Computed values

When ZrTaAg8 [C2/m] is calculated with LDA, the volume is 16.6 Å³ per atom. When Sr5PbSe6 [P-31m] is calculated with LDA, the volume is 29.3 Å³ per atom.